According to r2SCAN meta-GGA, ordered Hg2NI0.25Cl0.75 [P-3m1] has a formation energy of 0.08 eV per atom.

At the r2SCAN meta-GGA level, ZnSr2NAs [P21/m] shows a formation energy of -1.01 eV per atom.

According to r2SCAN meta-GGA, TaO2 (tantalum dioxide) [I41/a] has a formation energy of -2.85 eV per atom.

At the DFT (PBEsol) level, Sc8SnGe3Se4 [R-3m] shows a formation energy of -1.24 eV per atom.

According to r2SCAN meta-GGA, TiPSe [Immm] has a formation energy of -1.06 eV per atom.

According to DFT-LDA, HfMn2P2 [I4/mmm] has a formation energy of -0.95 eV per atom.

At the PBEsol+D3(BJ) level, In3Ga3PAs5 [P1] (remark: doubtful: it includes the strain energy of another functional's geometry) shows a formation energy of -0.18 eV per atom.

According to rev-vdW-DF2, a two-dimensional crystal of ReMoS2Se2 [Pm] (1-layer-thick film) has a formation energy of -0.49 eV per atom.

According to SevenNet-0+D3(BJ) (machine-learned potential), CoCs3H6 [Fm-3m] has a formation energy of -0.27 eV per atom.

At the DFT (PBEsol) level, MgLa2Al [P4/mmm] shows a formation energy of -0.22 eV per atom.

According to r2SCAN meta-GGA, Zn2Be2MgS5 [R3m] has a formation energy of -1.16 eV per atom.

According to HSE06 hybrid DFT, Al2MgBa2As4 [C2/m] (remark: doubtful: it includes the strain energy of another functional's geometry) has a formation energy of -0.96 eV per atom.

At the TM level, UAsS [P4/nmm] (remark: doubtful: it includes the strain energy of another functional's geometry) shows a formation energy of -1.22 eV per atom.

According to DFT (PBEsol), VFrTe2 [C2/c] has a formation energy of -0.51 eV per atom.

According to vdW-DF3-opt1, SnHgK2Te4 [I-42m] has a formation energy of -0.58 eV per atom.

At the PET-OMat-S (machine-learned potential) level, SnMgBaAs2 [Cmc21] shows a formation energy of -0.66 eV per atom.